Simulation summary

| Formula | Symmetry | Case | Functional | Remark | Result | expt. |
|---|---|---|---|---|---|---|
| Ba2ScBiO6 | Fm-3m | - | PBEsol | without LO-TO splitting | highest optical phonon frequency at Γ 710 cm⁻¹ | - |
| BaSrPdAg3Ga4 | I212121 | - | r2SCAN | - | density of electronic states g(E) within roughly 0.4 eV on either side of the Fermi level 0.506 states/eV per atom | - |
| BaYCuS3 | Cmcm | - | HSE06 | - | calculated Eg^dir 2.399 eV | - |
| Nb5V2 | I4/mmm | - | r2SCAN | doubtful: the average over energy may be far from the value at the Fermi level itself, and can even change the other way | density of electronic states g(E) within roughly 0.2 eV on either side of the Fermi level 1.466 states/eV per atom | - |
| Ni3In2Se2 shandite | - | +2% biaxial strain in the (0001) plane | PBEsol | - | volume per atom 17.0 Å³ per atom | - |
| Sm-type lithium | - | - | LDA | - | density of electronic states g(E) within roughly 0.2 eV on either side of the Fermi level 0.486 states/eV per atom; ⟨vF⟩ 7.613 10⁵ m/s; Hill shear modulus 7.19 GPa; VRH-averaged elastic modulus E 18.74 GPa; ΔE vs. BCC -4.53 meV per atom; Poisson's ratio (Hill) 0.304 | Li (bcc, Im-3m): shear modulus = 4.23 GPa, Poisson's ratio = 0.36 (298 K); Li (phase not stated): Young's modulus = 11.5 GPa (83 K, low reliability) |
| rock salt hafnium nitride | Fm-3m | +1.2% uniaxial strain along [111] | MACE-MPA-0 (machine-learned potential) | - | E(ε) − E(0) 1.426 meV per atom; uniaxial stress (tension positive) 3.211 GPa | - |
| Co2Cu2In2BiSb | P1 | P1 order with 50% unlike pairs | HSE06 | doubtful: it includes the strain energy of another functional's geometry | relative energy vs. Pm ordering -6.970 meV per atom | - |